First-principles data

formula	symmetry	method	remark	E_f [eV/atom]	experiment
Sn2SeTe3	Pm	RPBE	doubtful: it includes the strain energy of another functional's geometry	-0.14	-
WCrS4	P-6m2, hexagonal	DFT (LDA)	doubtful: it includes the strain energy of another functional's geometry	-0.94	-
GeSSe	P3m1, trigonal	rSCAN	doubtful: it includes the strain energy of another functional's geometry	-0.19	-
Ga4Br7	R-3m, rhombohedral	DFT (LDA)	doubtful: it includes the strain energy of another functional's geometry	-0.87	-
ZrSi2N4	R3m	DFT (r2SCAN)	doubtful: it includes the strain energy of another functional's geometry	-1.04	-
ScAl3C3	P63/mmc, hexagonal	PET-OMat-S (machine-learned potential)	-	-0.41	-
TaNb3S8	R3m, rhombohedral	DFT (LDA)	doubtful: it includes the strain energy of another functional's geometry	-1.23	-
Lu3Sc5Te	P-62m, hexagonal	r2SCAN+SOC	doubtful: it includes the strain energy of another functional's geometry	-0.33	-
TiN (titanium mononitride)	P63/mmc, hexagonal	revTPSS	doubtful: it includes the strain energy of another functional's geometry	-1.72	TiN (NaCl type, Fm-3m): formation enthalpy -336 kJ/mol (298 K)
TlGaTi2S6	Pmm2	DFT (PBEsol)	-	-0.79	-
GeCu2O4	I-42m, tetragonal	DFT (r2SCAN)	doubtful: it includes the strain energy of another functional's geometry	-1.05	-
InAl3P2Sb2	Pm, monoclinic	DFT (PBE)	-	-0.26	-